Calculated properties

r2SCAN run on In2B5N7 (Cm), Ga_B center (site 4 of 5), substituted fraction x = 1/15 finished: a = 14.21 Å, b = 2.732 Å, unit cell dimension c = 6.733 Å, average bond length at the dopant site (4 nearest neighbors) = 1.891 Å, volume change per atom = 3.513 %
LAK run on Ta3BaK2O9 (P-3m1), Nb_Ta center (site 2 of 2), substituted fraction x = 1/6 (remark: doubtful: it includes the strain energy of another functional's geometry) finished: substitutional energy = 0.3 eV
LDA run on (101)-oriented Tl2SeBr6 surface (I4/m), 11.8 Å thin film (remark: doubtful: it includes the strain energy of another functional's geometry) finished: specific surface energy = 0.1 J m-2
r2SCAN run on Ag3Pd, thin (100)-oriented layer, ~12 Å thick ({0001} of the parent hexagonal lattice), outermost Ag replaced by Zn finished: DOS within ~0.2 eV of E_F = 0.354 states/eV per atom
PBEsol run on Cd8S6SeTe (R3m), neutral Cd vacancy (site 5 of 8), 48-atom cell finished: computed largest eigenvalue gap in the neighborhood of the Fermi level = 0.459 eV, computed HOMO-LUMO gap = 0.000 eV
PBEsol run on BaNiGa2 (R-3m), (11-20) surface, 10.4 Å film (remark: doubtful) finished: DOS within ~0.2 eV of E_F = 0.935 states/eV per atom
PBEsol run on (110)-oriented In4AuTi5 surface (P4/mmm), 8.3 Å thin film finished: DOS within ~0.2 eV of E_F = 1.258 states/eV per atom
r2SCAN run on (010)-oriented double perovskite CoCa2TeO6 surface, 11.2 Å thin film finished: specific surface energy = 1.2 J m-2
optPBE-vdW run on Sn6CuAu7Pd2 (Pm), Ag_Au center (site 6 of 7), substituted fraction x = 1/14 (remark: doubtful: it includes the strain energy of another functional's geometry) finished: substitutional energy = 0.1 eV
r2SCAN run on Ga3AlPd2La2Ge2 (C2) finished: average bond length from Ga to its 4 closest atoms = 2.561 Å, average bond length from Al to its 4 closest atoms = 2.524 Å
optB88-vdW run on InHf5 (P4/mmm) finished: DOS within ~0.4 eV of E_F = 1.095 states/eV per atom
mTASK run on LuGe2TaO8 (I-4), V_Ge× center (site 2 of 2), supercell size: 24 atoms finished: total spin moment m_s of the cell = 4 μB, maximum local spin moment = 0.763 μB